First-principles data

With HSE12s, we obtain for Ti₄Co₇Ge₆ (No. 229) a density of states within about 0.4 eV of the Fermi level of 0.739 states/eV per atom.
Calculations on a Cr atom occupying a W lattice site in trirutile WV₂O₆ (sublattice concentration 1/4) with r2SCAN yield a lattice constant a of 4.600 Å, a lattice constant c of 8.773 Å, a mean distance from the doped site to its 6 nearest neighbours of 1.984 Å and a change in volume per atom of -1.958 %.
With r2SCAN, we obtain for SrTeF₆(100) (No. 12) (slab thickness = 4.5 Å) a computed smallest direct gap of 4.255 eV.
Calculations on TiNbGe₂Si₂ (No. 5) with MACE-MPA-0 (machine-learned potential) yield a shear modulus (Hill average) of 111.5 GPa, a Young's modulus (Hill average) of 275.3 GPa, a Poisson's ratio (Hill average) of 0.234, a longitudinal speed of sound in a polycrystal of 7.212 km/s, a transverse speed of sound in a polycrystal of 4.249 km/s and an elastic Debye temperature of 564.3 K.